{"formula": "AlN(0001) with 75% F coverage relative to the top-layer Al sites", "case": "surface Al atom (bonded to 3 N and F; 1.8 Å below the adsorbate-free surface's top heavy atom) beside intact adsorbed WF6, adsorbate coverage of 1.00 per nm²", "xc": "r2SCAN ΔSCF on r2SCAN+rVV10 geometries", "remark": "its lab check passed, but had no case like this; the slab has an unscreened polarization field; the slab's own field lowers the top's lines by roughly 0.55 eV against the substrate's; a bond of the surface opens", "core-level Al 2p3/2 binding-energy shift (relative to the substrate's own line) [eV]": 0.89, "initial-state part of the Al 2p3/2 shift (relative to the substrate's own line) [eV]": 0.61}